DFT results

Crystal; Space group; System; Functional; Remark; Result
amorphous form of InGaZnO4; -; "Ga atom (neighbours O at 1.86, 1.89, 1.94, 2.07 and 2.08 Å; nearest metal Ga at 3.05 Å; 2.65 Å from the defect) at interstitial H (charge +1; as a hydroxyl; nearest metals Ga at 2.4 Å, Ga at 2.7 Å, Zn at 2.7 Å, Ga at 2.8 Å and Ga at 3.2 Å)"; r²SCAN ΔSCF; "not checked against measurements; a learned potential made the glass; includes a lasting rearrangement of the glass; without the cell's charged background, about 0.2 eV higher per unit of positive charge"; Ga 2p binding energy relative to the average for gallium in the defect-free film 0.45 eV
beta-Ga2O3; -; Va(O)-Va(O) associate, charge 0, on the O site with 3 Ga at 1.84 to 1.94 Å, atom: Ga with 5 O at 1.89 to 2.03 Å, 2.1 Å from the defect; r²SCAN ΔSCF; such values missed their lab check, which had only other elements; "ΔEB(Ga 2p) relative to the same site in the perfect lattice 0.15 eV; Ga 2p core-level binding energy shift relative to the average over Ga sites in the perfect crystal 0.11 eV; Ga 2p initial-state CLS vs. the equivalent site in defect-free bulk 0.38 eV; ΔEB(Ga 2p) due to final-state effects (vs. the same site in the pristine host) -0.23 eV"
a-In–Ga–Zn–O with cation ratio In:Ga:Zn = 1:3:2; -; "Ga atom (with a share of the trapped electrons; neighbours O at 1.91, 1.92 and 1.95 Å; nearest metal Zn at 2.37 Å; 2.94 Å from the defect) at interstitial H (charge -1; as a hydroxyl; nearest metals Ga at 2.3 Å, Zn at 2.5 Å, Ga at 2.8 Å, Zn at 2.8 Å and Ga at 2.9 Å)"; HSE06 ΔSCF on r²SCAN geometries; "not checked against measurements; a learned potential made the glass; metals trap two of the electrons, and in HSE06 such forms are almost never as stable as charge +1; without the cell's charged background, about 0.2 eV higher per unit of positive charge"; Ga 2p binding energy relative to the average for gallium in the defect-free film -0.91 eV
GaAs; -; Va(Ga)-B(Ga) associate, charge -3, atom: Ga with 4 As at 2.42 to 2.49 Å, 3.9 Å from the defect; r²SCAN ΔSCF; "such values missed their lab check, which had only other elements; one k-point can split like atoms by about 0.3 eV"; "Ga 2p core-level shift relative to the perfect crystal -0.83 eV; initial-state term of ΔEB(Ga 2p) (defective minus perfect crystal) -0.82 eV; final-state contribution to the Ga 2p core-level shift relative to the perfect crystal -0.01 eV"
non-crystalline In-Ga oxide of metal composition In:Ga = 1:5; -; "metal with a share of the trapped electrons at an O vacancy holding one H (charge -1; with two electrons trapped on metals)"; HSE06 ΔSCF on r²SCAN geometries; "not checked against measurements; a learned potential made the glass; without the cell's charged background, about 0.2 eV higher per unit of positive charge; some sites include a lasting rearrangement of the glass; most sites are probably less stable than at charge +1"; "site-averaged Ga 2p CLS (7 Ga sites, site BE minus mean Ga BE in the defect-free film) -0.48 eV; Ga 2p XPS binding-energy shift from the element's average in the defect-free film (lowest of 7 sites occupied by Ga) -0.83 eV; ΔBE(Ga 2p) relative to the Ga mean in the defect-free film (max of 7 Ga sites) -0.34 eV"
a-In–Ga–Zn–O with cation ratio In:Ga:Zn = 1:1:4; -; "Ga atom (neighbours O at 1.80, 1.85, 1.85 and 1.85 Å; nearest metal Zn at 2.90 Å), undefected host, quenched structure no. 1"; r²SCAN ΔSCF; "not checked against measurements; a learned potential made the glass"; Ga 2p binding energy relative to the average for gallium in the defect-free film -0.09 eV
amorphous In-Ga-Zn oxide (In:Ga:Zn = 5:1:3); -; "Ga atom (neighbours O at 1.80, 1.84 and 1.91 Å; H at 1.65 Å; nearest metal Zn at 3.15 Å; 1.65 Å from the defect) at an O vacancy holding one H (charge -1; as H on metal; the missing O was bonded to 2 In, 1 Ga and 1 Zn; nearest metals Ga at 2.0 Å, In at 2.2 Å, In at 2.2 Å, Zn at 2.3 Å and In at 3.4 Å)"; r²SCAN ΔSCF; "not checked against measurements; a learned potential made the glass; it may ionize in a larger cell; metals trap two of the electrons, and in HSE06 such forms are almost never as stable as charge +1; without the cell's charged background, about 0.2 eV higher per unit of positive charge"; Ga 2p binding energy relative to the average for gallium in the defect-free film -0.20 eV
non-crystalline Ga-Zn oxide of metal composition Ga:Zn = 1:2; -; "Ga atom (with a share of the trapped electrons; neighbours O at 1.82, 1.96 and 1.97 Å; nearest metal Ga at 2.42 Å; 1.64 Å from the defect) at an O vacancy (charge 0; the missing O was bonded to 2 Ga and 2 Zn; nearest metals Ga at 1.6 Å, Ga at 1.7 Å, Zn at 2.6 Å, Zn at 2.8 Å and Zn at 3.3 Å)"; LAK ΔSCF on r²SCAN geometries; "not checked against measurements; a learned potential made the glass; includes a lasting rearrangement of the glass"; Ga 2p binding energy relative to the average for gallium in the defect-free film -0.16 eV
GaN; -; Mg(Ga) center, charge -1, atom: Ga with 4 N at 1.91 to 1.96 Å, 3.2 Å from the defect; HSE06 ΔSCF on r²SCAN geometries; such values missed their lab check, which had only other elements; Ga 2p core-level shift relative to the perfect crystal -0.49 eV
a-In–Ga–Zn–O with cation ratio In:Ga:Zn = 1:2:1; -; "Ga atom (neighbours O at 1.84, 1.85 and 1.88 Å; H at 1.56 Å; nearest metal Ga at 3.09 Å; 1.56 Å from the defect) at an O vacancy holding one H (charge -1; as H on metal; the missing O was bonded to 1 In, 1 Ga and 1 Zn; nearest metals Ga at 1.7 Å, In at 2.1 Å, Zn at 2.5 Å, Ga at 2.9 Å and Ga at 3.1 Å)"; LAK ΔSCF on r²SCAN geometries; "not checked against measurements; a learned potential made the glass; it may ionize in a larger cell; metals trap two of the electrons, and in HSE06 such forms are almost never as stable as charge +1; without the cell's charged background, about 0.2 eV higher per unit of positive charge"; Ga 2p binding energy relative to the average for gallium in the defect-free film -0.34 eV
CuAu-type In0.5Ga0.5As; -; Ti(Ga) center, In and Ga in alternate (001) planes (the real alloy is mostly random), charge +1, atom: Ga with 4 As at 2.46 to 2.51 Å, 4.2 Å from the defect; HSE06 ΔSCF on r²SCAN geometries; "such values missed their lab check, which had only other elements; one k-point can split like atoms by about 0.3 eV"; Ga 2p core-level shift relative to the perfect crystal 0.23 eV
ordered Hf0.5Zr0.5O2; Pc, No. 7; Va(O)-Ga(Hf) associate, polar orthorhombic phase, Hf and Zr in alternate (001) planes, charge -1, on the O site with 2 Hf at 2.04 to 2.14 Å and 1 Zr at 2.17 Å, atom: Ga with 3 O at 2.00 to 2.28 Å, part of the defect; PBEsol ΔSCF on r²SCAN geometries; such values missed their lab check, which had only other elements; Ga 2p core-level shift with respect to Ga_Hf in the -1 charge state -0.46 eV